Simulation summary

compound; symmetry; case; method; remark; work function [eV]
orthorhombic Au3Cu; Pmmm, No. 47; (110) surface plane, 6.1 Å film; DFT-r2SCAN; -; 5.0
ZrTaSi; -; (001) film, about 7 Å thick (on the ordered crystal's own axes), with Hf for the outermost Zr; mBEEF; -; 3.4
V2Se3; -; 2D sheet; DFT (LDA); doubtful; 5.2
trigonal CoNiCu4; P3m1, No. 156; (11-20) surface plane, 6.2 Å film; DFT-PBEsol; -; 4.5
hexagonal Ni3GeSi; P-6m2, No. 187; (11-20) surface plane, 9.5 Å film; vdW-DF; -; 4.7
monoclinic ZrTiGeSi3; C2, No. 5; (100) surface plane, 8.7 Å film; DFT (LDA); -; 4.3
tetragonal TaNb4; I4/m, No. 87; (001) surface plane, 4.9 Å film; DFT-PBEsol; -; 3.8
orthorhombic CaPdIn2; Cmcm, No. 63; (001) surface plane, 3.9 Å film; vdW-DF2; -; 3.7